DFT results

monoclinic zirconium oxide in #14, pair made of a Cl atom occupying an O lattice site and a C atom occupying an O lattice site (ClO–CO), charge -1, on the O site with 4 Zr at 2.15 to 2.27 Å and the O site with 3 Zr at 2.05 to 2.16 Å, atom: Zr with 5 O at 2.12 to 2.22 Å, 1 C at 2.19 Å and 1 Cl at 2.43 Å, 2.2 Å from the defect
functional: r2SCAN ΔSCF
remark: such values missed their lab check, which had only other elements
Zr 3d binding energy shift with respect to the pristine bulk: -1.21 eV
Zr 3d initial-state CLS vs. defect-free bulk: -0.81 eV
final-state contribution to the Zr 3d core-level shift relative to the perfect crystal: -0.40 eV